Calculated properties

wurtzite AlN doped with 16.7% La on the cation sites, film orientation (0001), -1% biaxial strain, single quasi-random Al40La8N48 supercell, mono-domain by LDA (remark: not checked against measurements) → stiffness coefficient C11 288 GPa, stiffness coefficient C12 148 GPa, stiffness coefficient C13 114 GPa, stiffness coefficient C33 315 GPa, stiffness coefficient C44 72 GPa
wurtzite ZnO doped with 50% Be on the cation sites, zero pressure, one Zn24Be24O48 SQS, single-domain state by LDA (remark: not checked against measurements) → stiffness coefficient C11 289 GPa, stiffness coefficient C12 140 GPa, stiffness coefficient C13 123 GPa, stiffness coefficient C33 304 GPa, stiffness coefficient C44 69 GPa
Sc-doped, O-deficient Pca2_1 ZrO2 with Sc on 6.25% of cation sites and O vacancies on 1.56% (charge-compensating) plus 3.12% (uncompensated) of the O sites, zero stress, single Zr30Sc2O61 SQS, single domain, axis 1 ∥ long axis, axis 3 ∥ P (fluorite reference) by LDA (remark: not checked against measurements) → stiffness coefficient C11 372 GPa, stiffness coefficient C22 366 GPa, stiffness coefficient C33 346 GPa, stiffness coefficient C23 128 GPa, stiffness coefficient C13 129 GPa, stiffness coefficient C12 160 GPa
Al,Sc-codoped polar orthorhombic (Pca2_1) ZrO2 with Al on 6.25% and Sc on 6.25% of the cation sites and compensating vacancies on 3.12% of the O sites, zero stress, single Zr28Al2Sc2O62 SQS, single domain, axis 1 ∥ long axis, axis 3 ∥ P (fluorite reference) by HSE06 (remark: not checked against measurements; the polar phase is strongly distorted; a more distorted form of the stress-free polar phase is lower) → stiffness coefficient C11 266 GPa, stiffness coefficient C22 374 GPa, stiffness coefficient C33 374 GPa, stiffness coefficient C23 123 GPa, stiffness coefficient C13 81 GPa, stiffness coefficient C12 109 GPa
wz-AlN:Zn,Ge with 4.17% Zn and 4.17% Ge as percentages of all cation sites, zero pressure, one Al44Zn2Ge2N48 SQS, single-domain state by HSE06 (remark: not checked against measurements) → stiffness coefficient C11 398 GPa, stiffness coefficient C12 139 GPa, stiffness coefficient C13 108 GPa, stiffness coefficient C33 381 GPa, stiffness coefficient C44 119 GPa
Mg-doped polar orthorhombic HfO2 (Pca2₁) with Mg on 6.25% of cation sites and charge-compensating vacancies on 3.12% of O sites, single-domain (111) epitaxial film at 0% in-plane biaxial strain, single Hf30Mg2O62 SQS, 1 ∥ long axis, 3 ∥ polarization defined relative to the fluorite phase by r2SCAN (remark: not checked against measurements) → stiffness coefficient C11 357 GPa, stiffness coefficient C22 389 GPa, stiffness coefficient C33 401 GPa, stiffness coefficient C23 130 GPa, stiffness coefficient C13 106 GPa, stiffness coefficient C12 136 GPa
wurtzite Al0.75Sc0.25N with Be on 8.33% of the cation sites and O on 8.33% of the anion sites, stress-free, one quasi-random Al32Sc12Be4N44O4 cell, single domain by r2SCAN+rVV10 (remark: not checked against measurements) → stiffness coefficient C11 298 GPa, stiffness coefficient C12 131 GPa, stiffness coefficient C13 117 GPa, stiffness coefficient C33 232 GPa, stiffness coefficient C44 101 GPa
polar orthorhombic (Pca21) Hf0.5Zr0.5O2 with Sc on 12.5% of the cation sites and compensating vacancies on 3.12% of the O sites, (111) film at -2% biaxial strain, one quasi-random Hf14Zr14Sc4O62 cell, single domain, axis 1 the long one and 3 along the polarization as counted from fluorite by r2SCAN+rVV10 (remark: not checked against measurements; the polar phase is strongly distorted) → stiffness coefficient C11 367 GPa, stiffness coefficient C22 428 GPa, stiffness coefficient C33 443 GPa, stiffness coefficient C23 151 GPa, stiffness coefficient C13 130 GPa, stiffness coefficient C12 164 GPa
wurtzite AlN doped with 12.5% Sc on the cation sites, zero pressure, one Al42Sc6N48 SQS, single-domain state by PBEsol → stiffness coefficient C11 340 GPa, stiffness coefficient C12 141 GPa, stiffness coefficient C13 120 GPa, stiffness coefficient C33 282 GPa, stiffness coefficient C44 103 GPa
polar orthorhombic (Pca21) Hf0.5Zr0.5O2 with Ti on 6.25% of the cation sites, stress-free, one quasi-random Hf15Zr15Ti2O64 cell, single domain, axis 1 the long one and 3 along the polarization as counted from fluorite by r2SCAN+rVV10 (remark: not checked against measurements) → stiffness coefficient C11 348 GPa, stiffness coefficient C22 391 GPa, stiffness coefficient C33 381 GPa, stiffness coefficient C23 120 GPa, stiffness coefficient C13 92 GPa, stiffness coefficient C12 128 GPa
polar Pca2₁ HfO2 with cation-site fractions of 3.12% Sc and 3.12% Ta, zero stress, single Hf30ScTaO64 SQS, single domain, axis 1 ∥ long axis, axis 3 ∥ P (fluorite reference) by HSE06 (remark: not checked against measurements) → stiffness coefficient C11 374 GPa, stiffness coefficient C22 421 GPa, stiffness coefficient C33 413 GPa, stiffness coefficient C23 132 GPa, stiffness coefficient C13 104 GPa, stiffness coefficient C12 142 GPa
layer-ordered wurtzite GaN with Sc on 41.7% of cation sites, all in every second (0001) cation layer, fully relaxed Ga28Sc20N48 supercell, single-domain by r2SCAN (remark: not checked against measurements) → stiffness coefficient C11 275 GPa, stiffness coefficient C12 124 GPa, stiffness coefficient C13 118 GPa, stiffness coefficient C33 234 GPa, stiffness coefficient C44 62 GPa
polar orthorhombic (Pca21) ZrO2 with Y on 6.25% of the cation sites, compensating vacancies on 1.56% of the O sites and uncompensated vacancies on 3.12% of the O sites, stress-free, one quasi-random Zr30Y2O61 cell, single domain, axis 1 the long one and 3 along the polarization as counted from fluorite by LDA (remark: not checked against measurements) → stiffness coefficient C11 370 GPa, stiffness coefficient C22 363 GPa, stiffness coefficient C33 344 GPa, stiffness coefficient C23 126 GPa, stiffness coefficient C13 130 GPa, stiffness coefficient C12 158 GPa
wz-AlN:Sr,Si with 12.5% Sr and 12.5% Si as percentages of all cation sites, zero pressure, one Al36Sr6Si6N48 SQS, single-domain state by HSE06 (remark: not checked against measurements) → stiffness coefficient C11 307 GPa, stiffness coefficient C12 129 GPa, stiffness coefficient C13 101 GPa, stiffness coefficient C33 320 GPa, stiffness coefficient C44 92 GPa
Mg-doped polar orthorhombic ZrO2 (Pca2₁) with Mg on 9.38% of cation sites and charge-compensating vacancies on 4.69% of O sites, zero stress, single Zr29Mg3O61 SQS, single domain, axis 1 ∥ long axis, axis 3 ∥ P (fluorite reference) by r2SCAN (remark: not checked against measurements; a more distorted form of the stress-free polar phase is lower) → stiffness coefficient C11 298 GPa, stiffness coefficient C22 364 GPa, stiffness coefficient C33 356 GPa, stiffness coefficient C23 119 GPa, stiffness coefficient C13 85 GPa, stiffness coefficient C12 117 GPa
wurtzite GaN with Zn on 8.33% of the cation sites and Hf on 8.33% of the cation sites, (0001) film at 0% biaxial strain, one quasi-random Ga40Zn4Hf4N48 cell, single domain by LDA (remark: not checked against measurements) → stiffness coefficient C11 332 GPa, stiffness coefficient C12 141 GPa, stiffness coefficient C13 112 GPa, stiffness coefficient C33 340 GPa, stiffness coefficient C44 84 GPa
layer-ordered wurtzite AlN with Y on 8.33% of cation sites, all in every second (0001) cation layer, fully relaxed Al44Y4N48 supercell, single-domain by r2SCAN (remark: not checked against measurements) → stiffness coefficient C11 357 GPa, stiffness coefficient C12 138 GPa, stiffness coefficient C13 110 GPa, stiffness coefficient C33 341 GPa, stiffness coefficient C44 107 GPa
wurtzite AlN with Sc on 4.17% of the cation sites, stress-free, one quasi-random Al46Sc2N48 cell, single domain by r2SCAN+rVV10 → stiffness coefficient C11 393 GPa, stiffness coefficient C12 142 GPa, stiffness coefficient C13 113 GPa, stiffness coefficient C33 358 GPa, stiffness coefficient C44 118 GPa
wurtzite AlN with Ca on 8.33% of the cation sites and Zr on 8.33% of the cation sites, (0001) film at +2% biaxial strain, one quasi-random Al40Ca4Zr4N48 cell, single domain by LDA (remark: not checked against measurements) → stiffness coefficient C11 299 GPa, stiffness coefficient C12 125 GPa, stiffness coefficient C13 118 GPa, stiffness coefficient C33 225 GPa, stiffness coefficient C44 105 GPa
wz-Al0.67Sc0.33N:Mg,Si with 4.17% Mg and 4.17% Si as percentages of all cation sites, zero pressure, one Al28Sc16Si2Mg2N48 SQS, single-domain state by r2SCAN (remark: not checked against measurements) → stiffness coefficient C11 304 GPa, stiffness coefficient C12 143 GPa, stiffness coefficient C13 129 GPa, stiffness coefficient C33 209 GPa, stiffness coefficient C44 99 GPa
wurtzite AlN doped with 41.7% Sc on the cation sites, with the dopants aligned in continuous columns along the c axis, fully relaxed Al28Sc20N48 supercell, single-domain by r2SCAN → stiffness coefficient C11 301 GPa, stiffness coefficient C12 153 GPa, stiffness coefficient C13 132 GPa, stiffness coefficient C33 187 GPa, stiffness coefficient C44 106 GPa
noncentrosymmetric orthorhombic Pca2₁ polymorph of Hf0.25Zr0.75O2, zero stress, single Zr24Hf8O64 SQS, single domain, axis 1 ∥ long axis, axis 3 ∥ P (fluorite reference) by PBEsol (remark: not checked against measurements) → stiffness coefficient C11 375 GPa, stiffness coefficient C22 382 GPa, stiffness coefficient C33 370 GPa, stiffness coefficient C23 127 GPa, stiffness coefficient C13 114 GPa, stiffness coefficient C12 149 GPa
wurtzite GaN doped with 16.7% In on the cation sites, film orientation (0001), -2% biaxial strain, single quasi-random Ga40In8N48 supercell, mono-domain by PBEsol (remark: not checked against measurements) → stiffness coefficient C11 342 GPa, stiffness coefficient C12 151 GPa, stiffness coefficient C13 103 GPa, stiffness coefficient C33 384 GPa, stiffness coefficient C44 78 GPa
wurtzite GaN doped with 8.33% Gd on the cation sites, film orientation (0001), -2% biaxial strain, single quasi-random Ga44Gd4N48 supercell, mono-domain by PBEsol (remark: not checked against measurements) → stiffness coefficient C11 326 GPa, stiffness coefficient C12 151 GPa, stiffness coefficient C13 114 GPa, stiffness coefficient C33 351 GPa, stiffness coefficient C44 74 GPa